Computed values

Calculations on Ga3CuP2Se2 (P-4m2) with HSE06+SOC yield an intrinsic electrical conductivity in the a direction divided by the relaxation time at 900 K of 0.00054 ×10¹⁸ per Ω m s and a σc/τ (undoped, 900 K) of 0.00035 ×10¹⁸ per Ω m s.

Calculations on Ge4Te3Se (R3m) with r²SCAN+SOC (remark: The undoped crystal's own electrons and holes change the coefficient by 10 μV/K or more up to 10¹⁹ per cm³ at 600 K and up to 10²⁰ at 900 K, and the second set's often at heavier doping and lower temperature too. Those values hang on the gap, and on giving electrons and holes the same relaxation time. r2SCAN usually makes a gap too narrow. HSE06 gives these bands a gap of 0.42 eV) yield an undoped electrical conductivity over relaxation time at 300 K of 0.016 ×10¹⁸ per Ω m s, an undoped electrical conductivity over relaxation time at 600 K of 0.64 ×10¹⁸ per Ω m s and an undoped electrical conductivity over relaxation time at 900 K of 2.7 ×10¹⁸ per Ω m s.

With HSE06+SOC, we obtain for Ge5TeSe4 (C2/m) an undoped electrical conductivity over relaxation time at 300 K of 0.0029 ×10¹⁸ per Ω m s, an undoped electrical conductivity over relaxation time at 600 K of 0.24 ×10¹⁸ per Ω m s and an undoped electrical conductivity over relaxation time at 900 K of 1.5 ×10¹⁸ per Ω m s.

Calculations on AlLiB14 (Imma) with r²SCAN+SOC yield an undoped electrical conductivity over relaxation time at 900 K of 0.0011 ×10¹⁸ per Ω m s.

Calculations on Ba2BiO4 (P1) with r²SCAN+SOC (remark: The undoped crystal's own electrons and holes change the coefficient by 10 μV/K or more up to 10¹⁹ per cm³ at 300 K, up to 10²⁰ at 600 K and up to 10²⁰ at 900 K, and the second set's often at heavier doping and lower temperature too. Those values, of which some even have their sign reversed, hang on the gap, and on giving electrons and holes the same relaxation time. r2SCAN usually makes a gap too narrow. HSE06 gives these bands a gap of 0.59 eV) yield an intrinsic conductivity normalised by the scattering time τ along the axis of highest σ at 300 K of 0.11 ×10¹⁸ per Ω m s, an intrinsic conductivity normalised by the scattering time τ along the axis of highest σ at 600 K of 2.2 ×10¹⁸ per Ω m s, an intrinsic conductivity normalised by the scattering time τ along the axis of highest σ at 900 K of 6.9 ×10¹⁸ per Ω m s, an undoped σ/τ along the second-best conducting axis at 300 K of 0.11 ×10¹⁸ per Ω m s, an undoped σ/τ along the second-best conducting axis at 600 K of 2.1 ×10¹⁸ per Ω m s and an undoped σ/τ along the second-best conducting axis at 900 K of 6.5 ×10¹⁸ per Ω m s.

With HSE06+SOC, we obtain for GaInCu2Te4 (I-4) an undoped electrical conductivity over relaxation time at 600 K of 0.00016 ×10¹⁸ per Ω m s and an undoped electrical conductivity over relaxation time at 900 K of 0.0081 ×10¹⁸ per Ω m s.

With r²SCAN+SOC, we obtain for Mo2Er2C3 (C2/m) (remark: The undoped crystal's own electrons and holes change the coefficient by 10 μV/K or more up to 10²¹ per cm³ at 300 K, up to 10²¹ at 600 K and up to 10²¹ at 900 K, and the second set's often at heavier doping and lower temperature too. Those values, of which some even have their sign reversed, hang on the overlap, and on giving electrons and holes the same relaxation time. r2SCAN can close a real gap) an intrinsic conductivity normalised by the scattering time τ along the axis of highest σ at 300 K of 240 ×10¹⁸ per Ω m s, an intrinsic conductivity normalised by the scattering time τ along the axis of highest σ at 600 K of 250 ×10¹⁸ per Ω m s, an intrinsic conductivity normalised by the scattering time τ along the axis of highest σ at 900 K of 260 ×10¹⁸ per Ω m s, an undoped σ/τ along the second-best conducting axis at 300 K of 170 ×10¹⁸ per Ω m s, an undoped σ/τ along the second-best conducting axis at 600 K of 170 ×10¹⁸ per Ω m s and an undoped σ/τ along the second-best conducting axis at 900 K of 180 ×10¹⁸ per Ω m s.

With r²SCAN+SOC, we obtain for cuprous oxide (Cu2O) (Imma) (remark: The undoped crystal's own electrons and holes change the coefficient by 10 μV/K or more up to 10²⁰ per cm³ at 300 K, up to 10²¹ at 600 K and up to 10²¹ at 900 K, and the second set's often at heavier doping and lower temperature too. Those values, of which some even have their sign reversed, hang on the overlap, and on giving electrons and holes the same relaxation time. r2SCAN can close a real gap. HSE06 gives these bands a gap of 0.80 eV) an undoped electrical conductivity over relaxation time at 300 K of 2.1 ×10¹⁸ per Ω m s, an undoped electrical conductivity over relaxation time at 600 K of 5.0 ×10¹⁸ per Ω m s and an undoped electrical conductivity over relaxation time at 900 K of 8.6 ×10¹⁸ per Ω m s.

With HSE06+SOC, we obtain for Ga2CaAs2 (R-3m) an intrinsic electrical conductivity in the a direction divided by the relaxation time at 300 K of 0.00052 ×10¹⁸ per Ω m s, an intrinsic electrical conductivity in the a direction divided by the relaxation time at 600 K of 0.060 ×10¹⁸ per Ω m s, an intrinsic electrical conductivity in the a direction divided by the relaxation time at 900 K of 0.41 ×10¹⁸ per Ω m s, a σc/τ (undoped, 300 K) of 0.0017 ×10¹⁸ per Ω m s, a σc/τ (undoped, 600 K) of 0.17 ×10¹⁸ per Ω m s and a σc/τ (undoped, 900 K) of 1.0 ×10¹⁸ per Ω m s.

With r²SCAN+SOC, we obtain for ScCuBaTeSe2 (Cmcm) (remark: The undoped crystal's own electrons and holes change the coefficient by 10 μV/K or more up to 10¹⁸ per cm³ at 600 K and up to 10¹⁹ at 900 K, and the second set's often at heavier doping and lower temperature too. Those values hang on the gap, and on giving electrons and holes the same relaxation time. r2SCAN usually makes a gap too narrow. HSE06 gives these bands a gap of 0.93 eV) an undoped electrical conductivity over relaxation time at 300 K of 0.00010 ×10¹⁸ per Ω m s, an undoped electrical conductivity over relaxation time at 600 K of 0.035 ×10¹⁸ per Ω m s and an undoped electrical conductivity over relaxation time at 900 K of 0.31 ×10¹⁸ per Ω m s.

With r²SCAN+SOC, we obtain for Ba2AuN (R-3m) (remark: The undoped crystal's own electrons and holes change the coefficient by 10 μV/K or more up to 10¹⁸ per cm³ at 600 K and up to 10¹⁹ at 900 K, and the second set's often at heavier doping and lower temperature too. Those values, of which some even have their sign reversed, hang on the gap, and on giving electrons and holes the same relaxation time. r2SCAN usually makes a gap too narrow. HSE06 gives these bands a gap of 0.93 eV) an undoped electrical conductivity over relaxation time at 600 K of 0.033 ×10¹⁸ per Ω m s and an undoped electrical conductivity over relaxation time at 900 K of 0.47 ×10¹⁸ per Ω m s.

Calculations on TaCuS3 (Pnma) with r²SCAN+SOC (remark: The undoped crystal's own electrons and holes change the coefficient by 10 μV/K or more up to 10¹⁹ per cm³ at 600 K and up to 10²⁰ at 900 K, and the second set's often at heavier doping and lower temperature too. Those values, of which some even have their sign reversed, hang on the gap, and on giving electrons and holes the same relaxation time. r2SCAN usually makes a gap too narrow. HSE06 gives these bands a gap of 1.15 eV) yield an undoped electrical conductivity over relaxation time at 300 K of 3.5e-05 ×10¹⁸ per Ω m s, an undoped electrical conductivity over relaxation time at 600 K of 0.033 ×10¹⁸ per Ω m s and an undoped electrical conductivity over relaxation time at 900 K of 0.39 ×10¹⁸ per Ω m s.

With r²SCAN+SOC, we obtain for HgCuAgSiSe4 (I-4) (remark: The undoped crystal's own electrons and holes change the coefficient by 10 μV/K or more up to 10¹⁸ per cm³ at 300 K, up to 10¹⁹ at 600 K and up to 10²⁰ at 900 K, and the second set's often at heavier doping and lower temperature too. Those values, of which some even have their sign reversed, hang on the gap, and on giving electrons and holes the same relaxation time. r2SCAN usually makes a gap too narrow. HSE06 gives these bands a gap of 0.80 eV) an undoped electrical conductivity over relaxation time at 300 K of 0.076 ×10¹⁸ per Ω m s, an undoped electrical conductivity over relaxation time at 600 K of 0.77 ×10¹⁸ per Ω m s and an undoped electrical conductivity over relaxation time at 900 K of 2.2 ×10¹⁸ per Ω m s.

With r²SCAN+SOC, we obtain for TaScS4 (P2/m) (remark: The undoped crystal's own electrons and holes change the coefficient by 10 μV/K or more up to 10¹⁸ per cm³ at 300 K, up to 10¹⁹ at 600 K and up to 10²⁰ at 900 K, and the second set's often at heavier doping and lower temperature too. Those values, of which some even have their sign reversed, hang on the gap, and on giving electrons and holes the same relaxation time. r2SCAN usually makes a gap too narrow. HSE06 gives these bands a gap of 0.70 eV) an undoped electrical conductivity normalised by relaxation time τ (third principal axis, 300 K) of 0.0024 ×10¹⁸ per Ω m s, an undoped electrical conductivity normalised by relaxation time τ (third principal axis, 600 K) of 0.16 ×10¹⁸ per Ω m s and an undoped electrical conductivity normalised by relaxation time τ (third principal axis, 900 K) of 0.94 ×10¹⁸ per Ω m s.

With r²SCAN+SOC, we obtain for ScBiAg2Se4 (P2/m) (remark: The undoped crystal's own electrons and holes change the coefficient by 10 μV/K or more up to 10¹⁸ per cm³ at 600 K and up to 10¹⁹ at 900 K, and the second set's often at heavier doping and lower temperature too. Those values hang on the gap, and on giving electrons and holes the same relaxation time. r2SCAN usually makes a gap too narrow. HSE06 gives these bands a gap of 0.70 eV) an undoped electrical conductivity normalised by relaxation time τ (third principal axis, 300 K) of 7.2e-05 ×10¹⁸ per Ω m s, an undoped electrical conductivity normalised by relaxation time τ (third principal axis, 600 K) of 0.028 ×10¹⁸ per Ω m s and an undoped electrical conductivity normalised by relaxation time τ (third principal axis, 900 K) of 0.31 ×10¹⁸ per Ω m s.

Calculations on Ba4As2S (I-42d) with HSE06+SOC yield an intrinsic electrical conductivity in the a direction divided by the relaxation time at 900 K of 0.00016 ×10¹⁸ per Ω m s and a σc/τ (undoped, 900 K) of 0.00019 ×10¹⁸ per Ω m s.